| Formula | Symmetry | Theory | Average high-frequency dielectric constant | Long-wavelength index of refraction (isotropic average) |
|---|---|---|---|---|
| BaGa2S2Te2 | Cccm | r²SCAN | 5.823 | 2.413 |
| ordered Zn₀.₇₅Cd₀.₂₅Te | Amm2 | SOGGA11 | 6.683 | 2.585 |